RaFe2Se3 (Pm) by r2SCAN+rVV10 → maximum integrated spin magnetization within an atomic sphere 3.19 μB, energy by which the best altermagnetic configuration is favored over the best non-altermagnetic one -136 meV per magnetic atom
WFe6Al5 (Cmmm) by r2SCAN → maximum integrated spin magnetization within an atomic sphere 1.85 μB, energy by which the best altermagnetic configuration is favored over the best non-altermagnetic one -42 meV per magnetic atom